According to TM, NbReMo2Se8 in Pmm2, No. 25 has a D(E) averaged from about 0.4 eV below to about 0.4 eV above E_F of 0.428 states/eV per atom. According to PBEsol, Zr6RuAlC4 in P-6m2, No. 187 has a D(E) averaged from about 0.4 eV below to about 0.4 eV above E_F of 0.371 states/eV per atom, a Voigt–Reuss–Hill shear modulus of 107.7 GPa, a VRH Young's modulus of 267.5 GPa, a single-crystal elastic constant C11 of 341.2 GPa, a single-crystal elastic constant C12 of 90.17 GPa and a single-crystal elastic constant C13 of 95.13 GPa. At the PBEsol level, Zn3Sn3Sb5P in Cm, No. 8 (remark: doubtful: it relaxed to a cell whose proportions differ from the given one's by over 8%) shows a D(E) averaged from about 0.4 eV below to about 0.4 eV above E_F of 0.119 states/eV per atom and a mixing enthalpy with respect to R3m ZnSnP2 and R3m ZnSnSb2 of 0.296 meV/atom. According to mBEEF, rock-salt ScS in Fm-3m has a D(E) averaged from about 0.4 eV below to about 0.4 eV above E_F of 0.540 states/eV per atom. According to SOGGA, V2CN in Amm2, No. 38 (in the Ta2CN lattice) has a D(E) averaged from about 0.4 eV below to about 0.4 eV above E_F of 0.586 states/eV per atom. At the optB88-vdW level, IrGe in Pnma, No. 62 shows a D(E) averaged from about 0.4 eV below to about 0.4 eV above E_F of 0.510 states/eV per atom. According to PBEsol, MnHgS2 in P3m1, No. 156 (in the CdHgS2 lattice) has a D(E) averaged from about 0.4 eV below to about 0.4 eV above E_F of 0.076 states/eV per atom, a spin polarization near E_F of 48.21 % and a highest spin moment of any atom of 4.359 Bohr magnetons. According to r2SCAN, TaTi2C3 in P4/nmm, No. 129 has a D(E) averaged from about 0.4 eV below to about 0.4 eV above E_F of 0.231 states/eV per atom. At the BLYP level, Fe2BiSbO8 in Immm, No. 71 (under uniaxial strain of +1.6% in the [100] direction) shows a D(E) averaged from about 0.4 eV below to about 0.4 eV above E_F of 0.264 states/eV per atom and a highest spin moment of any atom of 3.817 Bohr magnetons. According to r2SCAN+D3(BJ), Hf2ZrS2Te3Se in Cm has a D(E) averaged from about 0.4 eV below to about 0.4 eV above E_F of 0.168 states/eV per atom and a mixing enthalpy with respect to C2/m Hf2ZrS2Se4 and C2/m Hf2ZrS2Te4 of 1.509 meV/atom. According to HSE06, Ti2Pt in C2/m has a D(E) averaged from about 0.4 eV below to about 0.4 eV above E_F of 0.442 states/eV per atom. According to HISS, HfTa3Pd2Sb6 in Fmm2, No. 42 has a D(E) averaged from about 0.4 eV below to about 0.4 eV above E_F of 0.447 states/eV per atom and a mixing enthalpy with respect to P-4m2 Ta2PdSb3 and P-4m2 Hf2PdSb3 of 11.37 meV/atom.